Calculated properties

## Si2GeN4 (P21/m, no. 11), (010)-oriented surface, d_slab = 7.5 Å
HSE06@PBE results
E_vac − E_CBM: 4.5 eV

## β-gallium(II) sulfide (P63/mmc, no. 194), 2D sheet, layer count 3
HSE06@PBE results
E_vac − E_CBM: 3.7 eV

## SnGe2O6 (C2/c, no. 15), (001)-oriented surface, d_slab = 8.0 Å
HSE06 hybrid DFT results
E_vac − E_CBM: 5.7 eV

## KO3Cl (Pnma), (100) surface, 13.8 Å film
HSE06@PBE results
E_vac − E_CBM: 0.7 eV

## GaAlNAs (P3m1), (11-20) surface, 5.3 Å film
PBEsol+D3 results
E_vac − E_CBM: 4.6 eV

## ThSiO4 (I41/amd), (110) surface, 12.6 Å film
r2SCAN+D3(BJ)-ATM results
E_vac − E_CBM: 2.5 eV

## antimony(III) selenide (Sb2Se3) (Pnma, no. 62), 2D sheet, layer count 2
PBE+D3(BJ) results
E_vac − E_CBM: 4.2 eV
observed: Sb2Se3 (Pnma): electron affinity 4.15 eV

## Zn3STe2 (I-4m2), (100) surface, 4.2 Å film
DFT (PBE) results
E_vac − E_CBM: 3.5 eV

## GaAlO3 (R3c), (11-20) surface, 7.3 Å film
DFT (PBEsol) results
E_vac − E_CBM: 4.8 eV

## InAs, (110) film, about 11 Å thick, with P for the outermost As
DFT (PBE) results
E_vac − E_CBM: 4.3 eV

## arsenic(III) telluride (As2Te3) (C2/m, no. 12), 2D sheet, layer count 2
HSE06 hybrid DFT results
E_vac − E_CBM: 4.2 eV

## 2H-tungsten telluride, 2D sheet, 1-layer slab
vdW-DF-cx results
E_vac − E_CBM: 3.7 eV

## Ga3P2As (Imm2, no. 44), (010)-oriented surface, d_slab = 17.5 Å
r2SCAN meta-GGA results
E_vac − E_CBM: 4.2 eV

## Na3Cl2Br (P-6m2), (11-20) surface, 4.0 Å film
HSE06 hybrid DFT results
E_vac − E_CBM: 1.9 eV

## InGaNSb (P3m1, no. 156), (11-20)-oriented surface, d_slab = 7.7 Å
DFT (PBEsol) results
E_vac − E_CBM: 4.4 eV

## InGa5Se3Te2S, sheet
HSE06@PBE results
remark: doubtful
E_vac − E_CBM: 3.5 eV

## Cu2InAlSe4 (P-3m1), (11-20) surface, 3.9 Å film
DFT (PBE) results
E_vac − E_CBM: 3.8 eV

## GaAl2PAs2 (P3m1, no. 156), (11-20)-oriented surface, d_slab = 4.0 Å
DFT-LDA results
E_vac − E_CBM: 3.8 eV

## ordered Sc0.6Ga0.4N (I4/mmm, no. 139), (110)-oriented surface, d_slab = 6.6 Å
DFT-LDA results
E_vac − E_CBM: 3.5 eV

## germanium carbide (GeC), 2D sheet
DFT (PBEsol) results
E_vac − E_CBM: 2.8 eV

## α-PbO2-type germanium oxide (Pbcn, no. 60), (010)-oriented surface, d_slab = 5.4 Å
PBE0@PBE results
E_vac − E_CBM: 5.6 eV

## Pb4C3Ge (P3m1, no. 156), (11-20)-oriented surface, d_slab = 9.8 Å
r2SCAN meta-GGA results
E_vac − E_CBM: 4.2 eV

## HgTe, (110) film, about 12 Å thick, with Se for the outermost Te
DFT (PBEsol) results
E_vac − E_CBM: 4.9 eV

## SnGe2Se2Te (P3m1, no. 156), (11-20)-oriented surface, d_slab = 8.3 Å
HSEsol results
E_vac − E_CBM: 4.1 eV

## cesium triiodide (CsI3) (Pnma, no. 62), (001)-oriented surface, d_slab = 10.1 Å
DFT (PBEsol) results
E_vac − E_CBM: 4.0 eV

## GeSSe (P3m1, no. 156), 2D sheet, 1-layer slab
PBE+D3 results
remark: doubtful
E_vac − E_CBM: 5.8 eV

## cubic Ag2O (Pn-3m), (111) surface, 10.9 Å film
PBE+D3(BJ) results
E_vac − E_CBM: 4.6 eV

## Bi2InSbTe3Se3 (Cm, no. 8), 2D sheet, 1-layer slab
DFT-LDA results
remark: doubtful
E_vac − E_CBM: 5.0 eV

## ordered Bi2S1.5Se1.5 (C2/m, no. 12), 2D sheet, 1-layer slab
r2SCAN+D3(BJ) results
E_vac − E_CBM: 5.1 eV

## hafnium dioxide (HfO2) (Pca21, no. 29), (010)-oriented surface, d_slab = 10.1 Å
DFT (PBE) results
E_vac − E_CBM: 3.5 eV
observed: HfO2 (phase not stated): electron affinity 2.5 eV

## 3C-silicon carbide (F-43m, no. 216), (110)-oriented surface, H-capped slab of thickness 6.2 Å
DFT (PBEsol) results
E_vac − E_CBM: 2.8 eV

## YNbO4 (P2/c), (001) surface, 13.1 Å film
DFT (PBEsol) results
E_vac − E_CBM: 3.9 eV